Computed values

Q: What does PET-OMat-S (machine-learned potential) give for La3ScSb5 (P6_3/mcm, hexagonal)?
A: The E_form is -1.1 eV per atom.

Q: What does r2SCAN give for GeSi10C5 (P3m1, trigonal) (at 12 GPa)?
A: The theoretical E_gap is 0.0 eV.